DFT results

Compound & Space group & System & Functional & Remark & Result \\
\hline
quadruple perovskite CaCu3Mn4O12 & Im-3 & (310) surface, ending in O over CuMn2 (out of Cu2Mn2) and O and, on the other side, ending in Cu (out of Cu2Mn2) over 3 O & r2SCAN meta-GGA & - & mean specific surface energy 1.50 J m-2; mean tensile surface stress τ (in-plane average) 0.8 N/m \\
Cu$_7$Ag & Pmmm & (011) face, top layer Cu, then Cu and Cu & r2SCAN meta-GGA & - & WF 4.47 eV \\
YSc2N3 & P-3m1 & Mg on Y's site & r2SCAN with HSE06 band edges & - & ε(1-/0) − E$_v$ 0.00 eV; E$_c$ − ε(1-/0) 0.91 eV \\
CuSbTe & C2/m & - & r2SCAN+rVV10 & - & DOS at E$_F$ with SOC 0.09 per eV per atom \\
BaCu$_2$O$_2$ & I4$_1$/amd & interstitial Cu (Cu$_{\mathrm{i}}$), in the growth that favours it most & r2SCAN with HSE06 band edges & - & defect formation enthalpy with the Fermi energy at midgap 1.63 eV \\
H-LaBO$_3$ & - & substitutional Si impurity at the B site (Si$_{\mathrm{B}}$) & HSE06 hybrid DFT & - & ε(1-/1+) − E$_v$ 3.91 eV; E$_c$ − ε(1-/1+) 2.34 eV \\
BaSiN$_2$ & Cmce & (010) face, top layer Ba, then 2 N & r2SCAN meta-GGA & The ionisation energy lies outside the usual range, so it may be wrong & surface energy γ 0.53 J m-2 \\
RuAl0.5Sc0.5 & Pm-3m & random alloy & r2SCAN meta-GGA & - & formation energy from the elements -0.62 eV atom⁻¹ \\
CuAlSeS & I2$_1$2$_1$2$_1$ & vacancy on the S sublattice (V$_{\mathrm{S}}$) & HSE06 hybrid DFT & - & ε(0/2+) − E$_v$ 0.53 eV; E$_c$ − ε(0/2+) 2.09 eV; ε(1-/0) − E$_v$ 1.84 eV; E$_c$ − ε(1-/0) 0.79 eV; ε(2-/1-) − E$_v$ 2.38 eV; E$_c$ − ε(2-/1-) 0.24 eV \\
YV$_{0.25}$As$_{0.75}$O$_4$ & I4$_1$/amd & randomly mixed alloy & r2SCAN meta-GGA & - & mixing enthalpy -0.4 meV per atom; regular-solution interaction parameter -0.014 eV per shared site; mass density 4.67 g/cc; excess volume relative to Vegard's law 0.0 % \\
Ga$_7$AlP$_8$ & F$\bar{4}$3m & neutral vacancy on the Al sublattice (V$_{\mathrm{Al}}$), Al-rich & r2SCAN meta-GGA & - & formation energy E$_f$ 5.33 eV \\
La2Rh & P-3m1 & - & r2SCAN+rVV10 & - & monolayer thickness between outermost atomic centers 2.94 angstrom; monolayer strain on release from the crystal 1.6 %; centre-to-centre layer separation in the crystal 6.62 angstrom; nearest atom-pair distance across the interlayer gap 4.27 angstrom \\
alpha-Al2O3 & R-3c & C on O's site next to Zr on Al's site & r2SCAN meta-GGA & C_O–Zr_Al(+7) has rearranged away from the named sites; C_O–Zr_Al(+7) may not be converged; the host may rearrange around C_O–Zr_Al(+7) & metastable ε(6+/7+) − E$_v$ 0.01 eV \\
CuBS2 & P21 & (001) surface, ending in CuS over B, from the bulk band edges & r2SCAN meta-GGA & - & VBM depth below vacuum 5.33 eV \\
B-Ta$_2$O$_5$ & - & Ru interstitial (Ru$_{\mathrm{i}}$) & HSE06 hybrid DFT & further charges may be stable & full width at half maximum of the emission band at room temperature for electron capture at charge +3 0.61 eV \\
Ti3GeO8 & C222 & Ti vacancy, site 4k at 0.25 0.25 0.75 & r2SCAN with HSE06 band edges & - & zero-phonon transition energy for electron capture by the q = 0 defect 2.06 eV; E$_{rel}$ (e⁻ capture at q = 0) 1.45 eV; ⟨ħω⟩ (e⁻ capture, initial q = 0) 88 meV; classical ΔE$_b$ for nonradiative electron capture at charge 0 0.06 eV \\